r2SCAN predicts that TiHf$_2$O$_6$ (P4$_2$/mnm, no. 136) has a lattice constant a of 4.756 Å and a lattice constant c of 9.400 Å.
r2SCAN predicts that CaSr$_2$O$_3$ (Fddd, no. 70) has a lattice constant a of 7.149 Å, a lattice constant b of 10.11 Å and a lattice constant c of 21.43 Å.
r2SCAN+rVV10 gives the point defect Re$_\text{Sb}$ (next to 6 Se) in Sb$_2$Se$_2$Te (R3m, no. 160) (25% Re-doped) a lattice constant a of 4.009 Å, a lattice constant c of 28.61 Å, a mean distance from the doped site to its 6 nearest neighbours of 2.588 Å and a change in volume per atom of -8.246 %.
PBEsol predicts that a slab model of the (100) surface of InAg$_5$Sr (with a thickness of about 7 Å) has a lattice constant a of 5.491 Å, a lattice constant b of 7.185 Å, a mean distance to the nearest neighbour of 2.804 Å and a height between the outermost atoms of 6.118 Å.